Simulation summary

monoclinic Zr4RuPt3Ge4 (Pm, No. 6); DFT-r2SCAN; mean separation ⟨d⟩ between ruthenium and its 4 closest neighbors: 2.503 Å; mean separation ⟨d⟩ between platinum and its 4 closest neighbors: 2.561 Å